r²SCAN+rVV10 run on Mo(110) with no preadsorbed species, band of the antisymmetric deformation of CH3 bonded to C (4 modes per cell) at the reacting site after the step Ru(dmbd)(CO)3 → Ru(dmbd)(CO)2* + CO* (dmbd = 2,3-dimethylbutadiene), in-plane cell area of 1.1 nm² (remark: such values missed their lab check in r2SCAN+rVV10; the product may have lower forms) finished: harmonic wavenumber (intensity-weighted mean) = 1474 cm-1, harmonic wavenumber with D in place of H = 1055 cm-1
DFT (r2SCAN) run on bulk AlAs (F-43m) in which S substitutes for 6.25% of the As (N_S = 1.4×10²¹ cm⁻³), periodic dopants in charge state q = 0, undoped lattice parameters from r2SCAN, w/o SOC (remark: the same calculation in HSE06 missed its lab check) finished: calculated change in the band gap on doping (between the host-like band edges) = 0.036 eV
DFT-PBEsol run on Zn ad-cluster of 4 atoms on Rh(111), without surface reaction (remark: the same calculation in r2SCAN+rVV10 missed its lab check; a larger cell may hold a lower, longer shape) finished: energy of the heaped or upright form less the flat-lying form = 1.13 eV
DFT (r2SCAN) run on α-quartz silicon dioxide (space group P3_221, No. 154), H_i–N_O, total magnetic moment 1 μB for q = -1 and 0 μB for q = -2, metastable configuration at q = -2 (remark: one charge is never the lowest (negative U); the pair isn't bound at some charges; such values missed their lab check) finished: relaxation energy (charge -1, from the geometry of charge -2) = 2.18 eV
r²SCAN+rVV10//rev-vdW-DF2 run on SiH2CH3 adsorbed on the N(CH3)2-precovered Si-terminated NbSi2(10-12) surface (3.9 N(CH3)2/nm²), in-plane cell area 1.53 nm² (remark: the same calculation in rev-vdW-DF2 missed its lab check on clean surfaces; the surface itself rearranges) finished: formation energy (against CH4(g), SiH4(g) and H2(g)) = -0.44 eV, change in adsorption energy from the clean surface (positive if weaker) = 0.44 eV
r²SCAN+rVV10 run on polar orthorhombic (Pca21) HfO2 with Ce on 6.25% of the cation sites, (001) film at +1% biaxial strain, one quasi-random Hf30Ce2O64 cell, uniform polarization reversal with the polar and spacer layers swapping roles finished: volume per cation site (at the transition state) = 34.13 Å³, calculated band gap (at the transition state) = 2.66 eV
harmonic transition-state theory on RPBE//rev-vdW-DF2 run on WCl5_ads + Si(CH3)3_ads → WCl4_ads + SiCl(CH3)3_ads over W(110) (remark: only an estimate, as no saddle converged) finished: log10 of the forward rate constant in s⁻¹ (200 °C, per site at unit coverages) = -6.4, log10 of the forward rate constant in s⁻¹ (300 °C, per site at unit coverages) = -2.4, log10 of the forward rate constant in s⁻¹ (400 °C, per site at unit coverages) = 0.4, log10 of the backward rate constant in s⁻¹ (300 °C, per site at unit coverages) = -2.0
LAK on r²SCAN geometries run on indium zinc oxide (amorphous, 1 In per 5 Zn), O atom (bonded to 2 In and 3 Zn at 2.04 to 2.52 Å), undefected host, quenched structure no. 5 (remark: such values missed their lab check; a learned potential made the glass) finished: quadrupole coupling C_Q of ¹⁷O = -0.97 MHz
HSE06 on r²SCAN geometries run on amorphous In-Ga-Zn oxide (In:Ga:Zn = 3:2:1), O atom (bonded to 1 In and 2 Ga; 2.74 Å from the defect) at an O vacancy (charge 0; the missing O was bonded to 2 In and 2 Ga; nearest metals Ga at 1.7 Å, Ga at 1.8 Å, In at 2.0 Å, In at 2.4 Å and In at 3.5 Å) (remark: such values missed their lab check; a learned potential made the glass; includes a lasting rearrangement of the glass) finished: quadrupole coupling C_Q of ¹⁷O = 5.03 MHz
hybrid DFT (HSE06) run on germanium-I, H_i–Si_Ge, total magnetic moment 0 μB for q = +1 and 1 μB for q = 0 (remark: one charge is never the lowest (negative U); from an extrapolated curve; such values missed their lab check) finished: relaxation energy (charge 0, from the geometry of charge +1) = 0.04 eV, Huang Rhys factor (charge 0, from the geometry of charge +1) = 2.2
RPBE on r²SCAN geometries run on Al3 Ni2 (space group P-3m1, No. 164), vanadium diffusion via vacancies, substituting for Al, as a complex with a vacant Al site (remark: the same calculation in r2SCAN missed its lab check; an upper bound) finished: activation energy of diffusion at a fixed vacancy concentration = 0.54 eV
r²SCAN on HSE06 geometries run on alpha-Al2O3 (space group R-3c), Y on Al's site next to a vacancy of O, charge +1, spin 1/2, about C1 symmetry, nucleus: Al with 5 O at 1.75 to 1.97 Å, 3.83 Å from the atom with the most spin finished: quadrupole coupling eQVzz/h of ²⁷Al = 5.58 MHz, net spin on the atom (in its Voronoi cell) = 0.080 electrons
r²SCAN molecular dynamics run on GaN(0001), with three Cl for every four top Ga atoms, one impact of a neutral 25 eV Kr atom, incident along the normal, on a line that passes 1.42 Å from Cl 1.8 Å above the top and 0.16 Å from Ga 0.1 Å below the top, slab at 0 K, depths below the host's highest atom, negative above it (remark: one trajectory, not a mean) finished: depth of the projectile (at 1.3 fs) = -5.35 Å, depth of the projectile (at 9.8 fs) = -4.71 Å, depth of the projectile (at 18.4 fs) = -4.06 Å, depth of the projectile (at 27.1 fs) = -3.43 Å, depth of the projectile (at 38.2 fs) = -2.72 Å, depth of the projectile (at 51.4 fs) = -2.03 Å
HSE06 on r²SCAN geometries run on As2 Ga1 In1, primary knock-on arsenic atom, CuAu-type ordered zinc blende, 2 Ga + 2 In nearest neighbours, 144-atom supercell, 0 K, PKA along [-1 0.25 0.08], 41° from the nearest bond, impact parameter 1.6 Å to the Ga atom 1.9 Å ahead along the path, single trajectory at E_PKA = 17.2 eV (remark: not checked against measurements) finished: potential energy over the perfect crystal's (at the trajectory's highest frame) = 14.16 eV
LAK ΔSCF on r²SCAN geometries run on a-InGaZnO (In:Ga:Zn = 1:3:2), Zn atom (with a share of the trapped electrons; neighbours O at 1.99, 2.03 and 2.18 Å; nearest metal In at 2.72 Å; 1.41 Å from the defect) at an O vacancy (charge 0; the missing O was bonded to 2 In and 2 Zn; nearest metals Zn at 1.4 Å, In at 1.8 Å, Zn at 2.3 Å, In at 3.1 Å and Zn at 3.2 Å) (remark: not checked against measurements; a learned potential made the glass) finished: core-level Zn 2p binding-energy shift (relative to its element's mean in the defect-free film) = 0.22 eV
HSE06 on r²SCAN geometries run on indium gallium oxide (amorphous, 1 In per 1 Ga), O atom (bonded to 3 In and 1 Ga; 3.41 Å from the defect) at interstitial H (charge +1; as a hydroxyl; nearest metals In at 2.6 Å, In at 2.6 Å, In at 3.0 Å, In at 3.4 Å and In at 3.4 Å) (remark: such values missed their lab check; a learned potential made the glass) finished: quadrupole coupling C_Q of ¹⁷O = 2.71 MHz
DFT (r2SCAN) run on silicon vacancy (V_Si) near the interface of SiO2 with (110)-oriented Si0.75Ge0.25 coherently strained to silicon, 8.7 Å into the Si0.75Ge0.25 from interface 1, at a site bonded to 4 Si, Fermi level at the VBM of Si0.75Ge0.25, against Si (remark: one site in one model; the defect moves or rebonds away from this site; a nearby site is lower; its rebonding leaves an atom further out short of a bond; not converged with the cell's size; not checked against measurements) finished: formation energy (charge -3) = 5.74 eV
r²SCAN+rVV10 run on wz-Al0.67Sc0.33N alloyed with As at an anion fraction of 4.17%, zero pressure, single Al32Sc16N46As2 SQS realization, uniform (no nucleation or domain walls) switching through the layered hexagonal structure (remark: not checked against measurements) finished: switching barrier = 152.7 meV per formula unit, energy of the reversed state relative to the start, with the dopants left in place = 3.2 meV per formula unit, spontaneous polarization (half the charge switched along c) = 110.1 μC/cm²
PBEsol on r²SCAN geometries run on excess Al atom in non-crystalline Ge2As3Se5, averaged over the lowest-energy site in each cell (remark: not checked against measurements; a learned potential made the glass; the guest binds to a flaw of the glass in some cells; a charge between them is left out, as it didn't stay on the guest; inside a band) finished: transition level above valence band (+3/+1) = -0.25 eV
rev-vdW-DF2 run on RuH(PF3)2 adsorbate on the Al/Ru-terminated RuAl(110) facet (remark: this method missed its lab check; some starts fell apart, so it may be short-lived) finished: formation energy (against Ru(s), HF(g), PH3(g) and H2(g)) = -4.94 eV
PBEsol on r²SCAN geometries run on excess Zn atom in non-crystalline Ir45Ta55, relaxed from the largest voids, site-averaged (remark: the same calculation in r2SCAN missed its lab check; a learned potential made the glass; other atoms move most in some hops; single hops understate the barrier to diffusion) finished: barrier of the easiest single hop = 1.37 eV
HSE06 on r²SCAN geometries run on BN in the cubic F-43m structure with 6.25% of the N atoms replaced by C (5.3×10²¹ cm⁻³), periodic dopants in charge state q = 0, undoped lattice parameters from r2SCAN, w/o SOC (remark: not checked against measurements) finished: shift on doping of the lowest level into which the valence band edge splits = -1.257 eV, spectral weight of the lowest level into which the valence band edge splits = 15 %, shift on doping of the second-lowest level into which the valence band edge splits = 0.747 eV, spectral weight of the second-lowest level into which the valence band edge splits = 83 %
DFT (r2SCAN) run on amorphous In-Ga-Zn oxide (In:Ga:Zn = 3:1:1), O atom (of a hydroxyl; neighbours Zn at 2.00 Å (which has 4 O), In at 2.24 Å (5 O), In at 2.52 Å (5 O); H at 0.992 Å; 0.99 Å from the defect) at an O vacancy holding two H (charge +2; as one H on metal and a hydroxyl; the missing O was bonded to 3 In and 1 Zn; nearest metals In at 2.1 Å, In at 2.2 Å, Zn at 2.7 Å, In at 2.7 Å and Zn at 2.9 Å) (remark: such values missed their lab check; a learned potential made the glass) finished: quadrupole coupling C_Q of ¹⁷O = -3.57 MHz, field-gradient asymmetry η = 0.49
DFT (r2SCAN) run on amorphous InGaZnO4 quenched at 3 K/ps, Zn atom (bonded to 4 O; 3.70 Å from the defect) at an O vacancy holding two H (charge +2; as one H on metal and a hydroxyl; the missing O was bonded to 2 In and 2 Zn; nearest metals In at 2.1 Å, In at 2.1 Å, Zn at 2.2 Å, Zn at 2.5 Å and Ga at 3.4 Å) (remark: not checked against measurements; a learned potential made the glass; without the cell's charged background, about 0.2 eV higher per unit of positive charge; with the core hole its sign may differ) finished: initial-state Zn 1s binding-energy shift (relative to its element's mean in the defect-free film) = 0.40 eV, initial-state Zn 1s binding-energy shift (relative to the same atom without the defect) = 0.14 eV
HISS run on Al2O3/GaN(0001) interface with a nearby oxygen vacancy, 1.1 Å into the amorphous Al2O3 from interface 2, the N face, (000-1), of GaN against Al2O3, total charge +2, reaction: among the atoms of H in the O vacancy + H on a nearby anion, a step that breaks N-H, Al-H, Al-O, Al-H and Al-O and forms N-Al, Al-H, Al-H and O-H (remark: one path at one site in one model; not checked against measurements) finished: reaction energy (final less initial state) = -0.13 eV
HSE06 ΔSCF run on amorphous Al2O3 on amorphous InGa3Zn2O8, Zn atom (bonded to 3 O at 1.82 to 1.99 Å; 2.8 Å from the defect's centre; 0.2 Å into the amorphous InGa3Zn2O8 from the interface) at an O vacancy (charge +2; 0.2 Å into the amorphous InGa3Zn2O8 from the interface) in a stack (remark: atoms' shifts narrowly missed their lab check; one small model of the interface; includes a wider rearrangement of the stack) finished: core-level Zn 2p binding-energy shift (relative to the mean line inside the amorphous InGa3Zn2O8 without the defect) = 1.90 eV
RPBE//r²SCAN+rVV10 run on AlN(0001) with 3 F per 4 outermost Al atoms, reaction Al* + F* + CH3OH(g) → Al(OCH3)* + HF(g) at a top Al atom (originally bonded to 3 N and 3 F), surface area of 1.33 nm² per cell (remark: not checked against measurements; the polar slab has an unscreened field) finished: reaction energy of the ligand's uptake = -0.03 eV
RPBE + transition-state theory with a kT/h prefactor run on Si3≡Si• dangling bond near the HfO2/Si(001) interface, 0.6 Å into the Si from interface 1, the upper (001) face of Si against HfO2, total charge 0, reaction: Si-F + H2O → Si-OH + HF (remark: one path at one site in one model; the bonds that change differ from those named; an end point may not be fully relaxed; not checked against measurements) finished: log10 of the zero-point-corrected forward rate per second (at 125 °C) = 4.2, log10 of the zero-point-corrected forward rate per second (at 400 °C) = 8.0
PBEsol on r²SCAN geometries run on vanadium aluminium carbide (V2AlC) (space group P6_3/mmc, No. 194), Li_i (remark: not checked against measurements) finished: solution energy (against bulk Li) = 2.66 eV
ωB97X-D3(BJ) run on gas-phase abstraction by OH from Hf(N(CH3)2)4, giving Hf(CH3NCH2)(N(CH3)2)3 + H2O finished: reaction entropy at 298 K and 1 bar = 21.7 J/(mol K), zero-point contribution to the reaction enthalpy = -2.4 kJ/mol
HISS run on B interstitial near the Si4O5N2–Si(001) interface, 0.5 Å into the amorphous Si4O5N2 from interface 2, bonded to 1 O + 2 Si at charge +1, bonded to 1 N + 1 O + 1 Si at charge -1, Fermi level at the VBM of Si, against α-rhombohedral B (remark: one site in one model; not checked against measurements) finished: formation energy (charge 0) = 2.60 eV
DFT (r2SCAN) run on ZnTe (F-43m) with Al on 3.12% of the Zn sites (5.6×10²⁰ cm⁻³), periodic array of neutral dopants, at the undoped r2SCAN+rVV10 lattice (remark: not checked against measurements) finished: change from spin-orbit coupling in the Fermi level's depth in the band (undoped host with as many electrons in rigid bands) = -0.003 eV